First-principles data

Calculations on C in an interstitial position (C_i) in cubic zirconium trialuminide [Pm-3m] with RPBE (remark: not checked against measurements) yield a ΔEf relative to the most stable C site (Al-rich limit set by E_f = 0 for a native defect) of 0.00 eV, a ΔEf relative to the most stable C site (Zr-rich limit set by E_f = 0 for a native defect) of 0.00 eV and a defect formation energy relative to the lowest-energy C site, with chemical potentials halfway between their extremes of 0.00 eV.